Computed values

W4Pt [R-3m], keeping the V4Pt lattice by DFT-r2SCAN (remark: doubtful) -> ħω_p,c 6.810 eV
zinc aluminum telluride (ZnAl2Te4) [P-42m] by DFT-r2SCAN -> formation energy per atom -0.6 eV atom⁻¹
WPt2Ni2 [C2/m] by DFT (LDA) (remark: doubtful: it includes the strain energy of another functional's geometry) -> formation energy per atom -0.2 eV atom⁻¹
Zr2RhP [Amm2] by DFT-PBEsol -> volume per atom 17 Å³/atom
CaIr2As2 [I4/mmm] by DFT-r2SCAN -> N(E) within ~0.2 eV of EF 0.368 states/eV per atom
NbCu [P4/mmm] by AM05 -> wavenumber of the lowest-lying optical phonon at the Brillouin zone centre (negative if imaginary) 183.0 1/cm
VMo [P4/nmm], 4 + 4 superlattice by DFT-HSE06 -> N(E) within ~0.4 eV of EF 0.656 states/eV per atom
Ca3Zr2TiN6 [C2/m] by DFT-r2SCAN -> volume per atom 13 Å³/atom
Pt8B3C [P422], on the lattice of Fe8B3C by MACE-MPA-0 (machine-learned potential) (remark: without LO-TO splitting) -> ω_max(Γ) 733 1/cm
Rb2ZnCdOSe2 [Cm] by DFT-PBEsol -> average high-frequency dielectric constant 5.055, directionally averaged long-wavelength refractive index 2.248
B5N3PAs [Imm2], biaxial ε∥ = +4.5%, (100) plane by DFT-PBEsol (remark: without LO-TO splitting) -> ω_max(Γ) 958 1/cm
zirconium tetrachloride (ZrCl4) [I-42m], external pressure of 2 GPa by HSE06+D3 -> a-axis lattice constant 5.205 Å, cell parameter along the c axis 10.41 Å, mass per unit volume 2.744 g/cm3, average nearest-neighbor distance 2.309 Å, shortest Cl–neighbor distance in the first coordination shell 2.309 Å, maximum first-shell Cl–neighbour separation r_max 2.309 Å [experimental value: ZrCl4 (monoclinic, P2/c) at ambient pressure: density = 2.8 g/cm³]
Ga2Al2PAs3 [Fmm2] by r2SCAN+D4 -> static dielectric constant ε0 11
Ge8SiC [Imm2] by r2SCAN+D3(BJ)-ATM -> N(E) within ~0.2 eV of EF 0.049 states/eV per atom
IST (In3SbTe2) [Immm] by PET-OMAD-S (machine-learned potential) (remark: without LO-TO splitting) -> ω_max(Γ) 124 1/cm
ZrAuCuAl [F-43m] by DFT-PBEsol -> volume per atom 16 Å³/atom